With N12, we obtain for Tl2H2TeSe (P-1) (remark: doubtful: it includes the strain energy of another functional's geometry) an energy of mixing from TlHSe and TlHTe in the P-1 structure of 2.220 meV/atom.